Calculations on P substituting for N in Ti4C3N in Pm-3m (1 in 4) with DFT (LDA) yield a density of states within about 0.4 eV of the Fermi level of 0.274 states/eV per atom.
With DFT-PBEsol, we obtain for the (11-20) surface of Hf3N4 in R-3m (8.5 Å film) an electron affinity of 2.54 eV.
With DFT-HSE06, we obtain for the (100) surface of SrLaCo in Cmcm (7.8 Å film) a net moment of 0.26 μB per atom.
With r2SCAN+SOC, we obtain for a V_{In}⁰ center in InSr2As2 in #9 (30-site supercell, all Δμ = 0 relative to the elemental phases) (remark: doubtful: it includes the strain energy of another functional's geometry) a defect formation energy of -0.36 eV.
With rev-vdW-DF2, we obtain for a Ta_{W} center in SnWS4 in #8 (1/6 substitution) a density of states within about 0.4 eV of the Fermi level of 0.401 states/eV per atom.
With PBEsol+D3, we obtain for Ag2TeI6 in #148 an energy of formation of -0.57 eV per atom.
With r2SCAN+D3(BJ)-ATM, we obtain for a (0001) slab of Rh9TaPu2 in #164 (6.8 Å thick film) a density of states within about 0.2 eV of the Fermi level of 1.659 states/eV per atom.
With DFT-PBEsol, we obtain for a Ba_{Sr} center in Sc2SrTe4 in #11 (1/4 substitution) a substitution energy of -0.18 eV.
With PET-OMat-S (machine-learned potential), we obtain for Al6B2N2As5P in #1 a shear modulus (Hill average) of 51.44 GPa, a Young's modulus (Hill average) of 128.8 GPa, a highest zone-centre vibration of the computed cell of 745.1 cm⁻¹, an energy of mixing from Al3BNP3 and Al3BNAs3 in the Cm structure of -7.724 meV/atom, a Poisson's ratio (Hill average) of 0.252 and a longitudinal speed of sound in a polycrystal of 6.468 km/s.
With DFT-PBEsol, we obtain for a neutral Ni-on-Ir antisite in Ir3NiB3 in R-3 (28-atom cell) a density of states within about 0.4 eV of the Fermi level of 0.372 states/eV per atom.
Calculations on a (0 0 1) slab of Co4Cr in #87 (3.4 Å thick film) with DFT-PBEsol (remark: doubtful: the cells may be in different spin or electronic states, so their differences needn't come from the stated change) yield a surface energy of 3.41 J/m².
Calculations on a V_{O}⁰ center (site 2 of 4) in AuNaS2O8 in #14 (48-site supercell, all Δμ = 0 relative to the elemental phases) with DFT-HSE06 (remark: doubtful: it includes the strain energy of another functional's geometry) yield a defect formation energy of 1.54 eV.